crystal, symmetry, observed, functional, result
CuPt₂Zn, "P4/mmm, tetragonal", -, r2SCAN meta-GGA, cell volume per atom 13.7 A^3/atom
ScZr2Br2Cl5, C2, -, r²SCAN+rVV10, cell volume per atom 25.7 A^3/atom
CrHMnO₄, "Cc, monoclinic", -, r²SCAN+U, calculated electronic band gap 0.16 eV
Cs₃F₆Y, "R3̄, rhombohedral", -, r2SCAN meta-GGA, high-frequency dielectric constant ε_∞ (r2SCAN) 2.14
manganese(II) oxide, "Pmmn, orthorhombic", MnO (Fm-3m): density = 5.44 g/cm³ (given as specific gravity), r²SCAN+U, theoretical density 4.16 g/cm3; energy above the convex hull of competing phases 89 meV/atom
HfO₆Pb₂Ti, "R3m, rhombohedral", -, DD-r²SCANH with spin-orbit coupling, calculated electronic band gap 4.11 eV
Na2Ti2TeO8, C2/m, -, r²SCAN+rVV10, bulk modulus B_0 84 GPa
rubidium hexafluorotantalate, "Fm3̄m, cubic", -, r2SCAN meta-GGA, theoretical density 3.00 g/cm3; atomisation energy per atom 5.24 eV/atom
FeHfO₃, "R3̄, rhombohedral", -, DFT (PBE), magnetic moment 0.80 μB per atom
Au₂CaLiP₂, "P3̄m1, trigonal", -, r2SCAN meta-GGA, bulk modulus B_0 62 GPa
CsHf₂LaS₆, "C2/m, monoclinic", -, r2SCAN meta-GGA, bulk modulus B_0 25 GPa
Cs4AgCl5, C2, -, r²SCAN+rVV10, enthalpy of formation -2.00 eV/atom